DFT results

According to SCAN, SrCaSi4 (P2/c, No. 13) (remark: doubtful: it includes the strain energy of another functional's geometry) has an energy of mixing from SrSi2 and CaSi2 in the I41/amd structure of 7.156 meV/atom.

According to DFT-r2SCAN, Sr3CaSi8 (C222, No. 21) has an energy of mixing from SrSi2 and CaSi2 in the I41/amd structure of 5.212 meV/atom.